Simulation summary

At the PBEsol level, I substituting for Br (4-fold site) in RbCu2Br3 in Cmcm (1 in 12) shows a substitution energy of 0.23 eV.
According to PBEsol, the point defect La_Y (next to 3 As and 3 Bi) in triclinic Y6As2SbBi3 in #2 (sublattice concentration 1/18) has a substitution energy of -0.01 eV.
According to r²SCAN+D3(BJ), the point defect Ti_Sc (site 2 of 3) in monoclinic Sc5Si6 in #10 (sublattice concentration 1/20) has a substitution energy of 0.42 eV.
According to r²SCAN+rVV10, the point defect Ge_P in lacroixite (NaAlPO4F) (sublattice concentration 1/4) has a substitution energy of 5.42 eV.
At the r²SCAN-L level, the point defect Pt_Ru (5-fold site) in orthorhombic LaRu2Sb2 in #67 (sublattice concentration 1/12) (remark: doubtful: it includes the strain energy of another functional's geometry) shows a substitution energy of -1.15 eV.
At the r²SCAN+D3(BJ) level, vanadium replacing Ta (site 2 of 2) in trigonal Ta2WMoSe8 in #156 (sublattice concentration 1/6) (remark: doubtful: it includes the strain energy of another functional's geometry) shows a substitution energy of -0.05 eV.
According to PBEsol, Fe substituting for Mn in NaMnCl3 in R-3 (1 in 6) has a substitution energy of 1.27 eV.
At the PBEsol level, Ga substituting for Zn in Y3ZnN in Pnma (1 in 8) shows a substitution energy of -0.72 eV.
According to r²SCAN, Zn substituting for Al (6-fold site) in Ca2Al2O5 in Ima2 (1 in 8) has a substitution energy of 6.06 eV.
At the r²SCAN+rVV10 level, the point defect O_S (site 1 of 2) in orthorhombic BaSr2S3 in #71 (sublattice concentration 1/15) shows a substitution energy of -0.03 eV.
According to PBEsol, the point defect B_C in monoclinic AgCNS (sublattice concentration 1/8) has a substitution energy of 0.44 eV.
According to OFR2, P substituting for N (site 2 of 4) in Hf2Ti3CN4 in I4mm (1 in 20) (remark: doubtful: it includes the strain energy of another functional's geometry) has a substitution energy of 4.64 eV.
According to PET-OMAD-S (machine-learned potential), As substituting for Ge in Sc10Ge3Te3 in P31m (1 in 9) has a substitution energy of -0.61 eV.
According to HSE06, the point defect Al_Mg in tetragonal MgPd4In3 in #139 (sublattice concentration 1/4) (remark: doubtful) has a substitution energy of -0.02 eV.
According to r²SCAN+SOC, the point defect Si_Al in orthorhombic In3AlAsSb3 in #38 (sublattice concentration 1/4) (remark: doubtful: it includes the strain energy of another functional's geometry) has a substitution energy of 1.62 eV.
According to PET-MAD-S 1.6 (machine-learned potential), the point defect Ga_Al (site 6 of 6) in trigonal PtNiCu2Al6 in #156 (sublattice concentration 1/24) has a substitution energy of 0.33 eV.
At the r²SCAN level, the point defect Br_S in hexagonal Cd3SSeTe in #186 (sublattice concentration 1/6) shows a substitution energy of 0.68 eV.
According to PBEsol, the point defect Al_Ga in trigonal BaCaZn2Ga2 in #164 (sublattice concentration 1/8) has a substitution energy of 0.47 eV.
At the r²SCAN+SOC level, the point defect As_Si in tetragonal Al2SiSe in #122 (sublattice concentration 1/8) shows a substitution energy of -0.43 eV.
According to r²SCAN, the point defect S_O (6-fold site) in hexagonal La2O3 (sublattice concentration 1/18) has a substitution energy of 1.89 eV.
At the SG4 level, Ta substituting for Zr in Zr2SnSiTe2 in P-4m2 (1 in 8) shows a substitution energy of 2.10 eV.
At the PBEsol level, the point defect Se_S (site 3 of 4) in triclinic LiMoS2 in #2 (sublattice concentration 1/24) shows a substitution energy of 0.57 eV.
At the PBEsol level, the point defect Pd_Au in orthorhombic Ba2AuSn3 in #69 (sublattice concentration 1/4) shows a substitution energy of -0.08 eV.
At the LDA level, the point defect Pt_Ir in cubic K2NaIrH6 in #225 (sublattice concentration 1/4) (remark: doubtful: it includes the strain energy of another functional's geometry) shows a substitution energy of 0.65 eV.
At the LDA level, the point defect P_C in rhombohedral UB2C in #166 (sublattice concentration 1/6) (remark: doubtful: it includes the strain energy of another functional's geometry) shows a substitution energy of 1.58 eV.
At the PET-OMAD-S (machine-learned potential) level, the point defect Ge_Al in tetragonal Ta4NiAl in #124 (sublattice concentration 1/4) shows a substitution energy of -0.97 eV.
According to PET-OMat-S (machine-learned potential), Ag substituting for Zn (site 2 of 2) in CaAu6Zn6 in C2/m (1 in 12) has a substitution energy of 0.36 eV.
According to PET-MAD-S 1.6+D3(BJ) (machine-learned potential), the point defect Sn_Sb (site 5 of 5) in monoclinic Ga7As2Sb5 in #8 (sublattice concentration 1/15) has a substitution energy of 0.82 eV.
According to HSE06, the point defect Sb_Te (site 1 of 3) in a sheet of W2SeTe3 (sublattice concentration 1/18) (remark: doubtful: it includes the strain energy of another functional's geometry) has a substitution energy of 1.56 eV.
At the r²SCAN level, Bi substituting for Cd (next to 3 S and 1 Se) in MgCd3S3Se in P1 (1 in 12) shows a substitution energy of 2.43 eV.
According to PET-OMat-S (machine-learned potential), Ga substituting for Ge in kesterite Cu2ZnGeS4 in I-4 (1 in 4) has a substitution energy of -0.88 eV.
At the PBEsol level, Ni substituting for Pt in CoPt2 in I4/mmm (1 in 18) shows a substitution energy of 0.13 eV.